compound, space group, system, method, remark, result
CoTe, "P4/nmm, no. 129", "Cl(Te) defect, site fraction 1/16", r2SCAN+rVV10, -, substitution energy 0.24 eV
NbVInC, "P-3m1, no. 164", "Ga(In) defect, dopant: Ga, 12.5%", DFT (r2SCAN), -, density of states within about 0.4 eV of the Fermi level 0.551 states/eV per atom
AlSnS2, R-3m, "(11-20) surface, 3.5 Å film", DFT (PBEsol), -, density of states within about 0.2 eV of the Fermi level 0.216 states/eV per atom
Hf4ZrSnN8, "Amm2, no. 38", -, hybrid DFT (HSE06), -, theoretical band gap 0.98 eV
YV6Sn6, P6/mmm, "In substituting for Sn (6-fold site), 5.56% In", DFT (PBEsol), -, density of states within about 0.4 eV of the Fermi level 0.653 states/eV per atom
Na2ZnPH, P21/m, -, DFT (r2SCAN), -, formation energy -0.43 eV per atom
CdHgZn3Te5, "P1, no. 1", "V(Zn)^0 defect (site 1 of 3), 30-atom simulation cell, with respect to the elemental phases", DFT (PBEsol), doubtful, formation energy 1.91 eV
Al4PAsSb2(11-20), "P3m1, no. 156", 8.3 Å thin film, hybrid DFT (HSE06), -, theoretical smallest direct gap 1.834 eV
CaIr2GaSi, P4/nmm, "(100) surface, 6.2 Å film", r2SCAN+SOC, -, surface energy 1.60 J/m²
BaTeSeS, "Pmm2, no. 25", -, DFT (PBEsol), -, density of states within about 0.4 eV of the Fermi level 0.207 states/eV per atom; energy of mixing from BaTeSe2 and BaTeS2 in the P4mm structure 13.44 meV/atom
MgZnPt6, Fm-3m, -, hybrid DFT (HSE06), -, formation energy -0.55 eV per atom
KCoCl3, "P63/mmc, no. 194", -, MACE-MPA-0 (machine-learned potential), -, formation energy -1.25 eV per atom
ScInAl2N4, "C2/m, no. 12", -, DFT (r2SCAN), -, volume 10.1 Å³ per atom
NaIn2GaI4, "P2/m, no. 10", -, DFT (r2SCAN), -, lattice constant a 8.221 Å; lattice constant b 4.735 Å; lattice constant c 8.395 Å
CrS2, "R3m, no. 160", "2D form, 4L", r2SCAN+D3(BJ), doubtful, ionization potential 5.72 eV
NiAs-type AlP, "P63/mmc, no. 194", -, hybrid DFT (HSE06), -, density of states within about 0.2 eV of the Fermi level 0.088 states/eV per atom
LiInP2O7, "P21, no. 4", "Na(Li) defect, site fraction 1/6", hybrid DFT (HSE06), -, theoretical widest gap near the Fermi level 6.132 eV; theoretical gap between filled and empty levels 6.132 eV
Zr3TiN4, C2/m, "O substituting for N (next to 2 Ti and 4 Zr), 25% O", HSE12s, -, density of states within about 0.4 eV of the Fermi level 0.321 states/eV per atom
GaAl2Sb3(010), "Cc, no. 9", 6.5 Å thin film, DFT (r2SCAN), -, surface energy 0.63 J/m²
Sc4FeCo3, "I4/mmm, no. 139", "Ga(Co) defect (site 1 of 2), site fraction 1/12", OFR2, -, density of states within about 0.4 eV of the Fermi level 0.623 states/eV per atom
Cs4BeP2, "R-3m, no. 166", -, HLE16, -, hole mass (harmonic mean over directions) 2.077 m_e
NaIrS2, P-3m1, "(10-10) surface, 9.4 Å film", DFT (PBEsol), -, work function 4.49 eV
Mn(0001), "P63/mmc, no. 194", 4.0 Å thin film, PET-MAD-S 1.6 (machine-learned potential), -, surface energy 3.07 J/m²
ScZr4Se8, "R-3m, no. 166", "Sc(i)^0 defect, supercell of 26 atoms", DFT (r2SCAN), -, largest shift of a host atom 0.081 Å